First-principles data

formula	symmetry	functional	net magnetic moment μ [μ_B/atom]
Cs2H	P-3m1, no. 164	r²SCAN+rVV10	0.00